Simulation summary

formula & space group & theory & distance between the nearest gold and zinc atoms [Å] & d$_{NN}$(Zn–Zn) [Å] & distance between the nearest barium and zinc atoms [Å] \\
\hline
Ba$_3$AuZn$_3$ & C2/m & DFT (r2SCAN) & 2.69 & 2.79 & 3.32 \\